Simulation summary

r2SCAN predicts that RhCoZnSn(1 1 0) (F-43m) (t_film = 6.4 Å) has a density of states within about 0.2 eV of the Fermi level of 0.510 states/eV per atom and a largest spin moment on one atom of 1.675 μB.

HSE06 predicts that Hf3RuPd2 (P4/mmm) has a density of states within about 0.2 eV of the Fermi level of 0.482 states/eV per atom.

PBEsol predicts that Ti5Ru4Al (P4/mmm) has a density of states within about 0.2 eV of the Fermi level of 0.496 states/eV per atom, a shear modulus (Hill average) of 98.28 GPa, a Young's modulus (Hill average) of 253.0 GPa, an elastic constant C11 of 378.0 GPa, an elastic constant C12 of 111.2 GPa and an elastic constant C13 of 140.8 GPa.

HSE06 gives Pd5Ag4Zn(1 1 0) (P4/mmm) (t_film = 4.0 Å) a density of states within about 0.2 eV of the Fermi level of 0.209 states/eV per atom.

r²SCAN-L gives MgPd2Ga (Fm-3m) a density of states within about 0.2 eV of the Fermi level of 0.392 states/eV per atom and a mean Fermi velocity of 8.733 10⁵ m/s.

r2SCAN predicts that Pt2NiZn(1 0 0) (I4/mmm) (t_film = 9.7 Å) has a density of states within about 0.2 eV of the Fermi level of 0.610 states/eV per atom, a spin polarisation near the Fermi level of -40.06 % and a largest spin moment on one atom of 1.105 μB.

mBEEF predicts that Mn3Ni (P63/mmc) has a density of states within about 0.2 eV of the Fermi level of 0.613 states/eV per atom.

vdW-DF2 gives Rh2ZnIn2(1 0 0) (P4/mbm) (t_film = 13.0 Å) a density of states within about 0.2 eV of the Fermi level of 0.488 states/eV per atom.

PBEsol gives YScAsTe(11-20) (R3m) (t_film = 6.0 Å) a density of states within about 0.2 eV of the Fermi level of 0.627 states/eV per atom.

r2SCAN gives a thin (110)-oriented layer of ordered PdIn0.5Al0.5 (ca. 9 Å thick, outermost aluminum exchanged for hafnium) a density of states within about 0.2 eV of the Fermi level of 0.559 states/eV per atom.

HSE06 gives Mg2Si(10-10) (P-62m) (t_film = 6.1 Å) (remark: doubtful) a density of states within about 0.2 eV of the Fermi level of 0.476 states/eV per atom.

HSE12s gives a thin (10-10)-oriented layer of Hf2Si (ca. 12 Å thick, outermost hafnium exchanged for zirconium) a density of states within about 0.2 eV of the Fermi level of 0.535 states/eV per atom.